Calculated properties

| formula | theory | remark | result |
|---|---|---|---|
| F-43m InP(110) with a Pm-3m SrZrO3(110) overlayer | r²SCAN+rVV10 | - | ideal work of separation 1.34 J m-2; smallest cross-interface atomic separation 2.13 Å; interface dipole -1.46 eV |
| I4_1/amd HfSiO4(110) with a Fm-3m SnTe(100) overlayer | r²SCAN+rVV10 | - | ideal work of separation 0.31 J m-2; smallest cross-interface atomic separation 2.83 Å; interface dipole 0.08 eV |
| P42/mnm GeO2(100) on Pmn21 Te2SO7(010) | r²SCAN+rVV10 | - | ideal work of separation 0.29 J m-2; smallest cross-interface atomic separation 2.12 Å; interface dipole 1.39 eV |
| Pnma Sb2S3(100) with a Pn-3m SiC2N4(110) overlayer | r²SCAN+rVV10 | - | ideal work of separation 0.35 J m-2; smallest cross-interface atomic separation 2.10 Å; interface dipole 0.02 eV |
| I-42d CuInSe2(110) with a P4mm BaTiO3(110) overlayer | r²SCAN+rVV10 | - | ideal work of separation 1.05 J m-2; smallest cross-interface atomic separation 2.25 Å; interface dipole -1.30 eV |
| P2_1/m V2O5(001) with an I4_1/amd CaCrO4(100) overlayer | r²SCAN+rVV10 | - | ideal work of separation 0.36 J m-2; smallest cross-interface atomic separation 2.55 Å; interface dipole 0.42 eV |
| P6/mmm ScB2(11-20) with a P4_12_12 Ti5Si4(001) overlayer | r²SCAN+rVV10 | - | ideal work of separation 3.57 J m-2; smallest cross-interface atomic separation 1.99 Å; contact potential difference Φ(Ti5Si4) − Φ(ScB2) -0.19 eV |
| I41/amd ThSiO4(100) on I-42d CuGaS2(101) | r²SCAN+rVV10 | - | ideal work of separation 0.62 J m-2; smallest cross-interface atomic separation 1.88 Å; interface dipole -0.89 eV |
| F-43m YNiSb(100) with an Im-3m Fe(100) overlayer | r²SCAN+rVV10 | this method failed a lab check: work of separation | ideal work of separation 2.57 J m-2 |
| P6_3/mmc BaNiO3(10-10) with a P4_2/mnm CoF2(101) overlayer | r²SCAN+rVV10 | - | ideal work of separation 0.74 J m-2; smallest cross-interface atomic separation 2.12 Å; interface dipole 2.12 eV |
| P-4m2 InGaSb2(001) [zincblende (100)] with an I-42m Cu2CdSiTe4(001) overlayer | r²SCAN+rVV10 | - | ideal work of separation 1.02 J m-2; smallest cross-interface atomic separation 2.52 Å; interface dipole -0.33 eV |
| I-42m Cu2HgSiTe4(001) with a Pca2_1 PtGeSe(010) overlayer | r²SCAN+rVV10 | - | ideal work of separation 0.84 J m-2; smallest cross-interface atomic separation 2.37 Å; interface dipole 0.98 eV |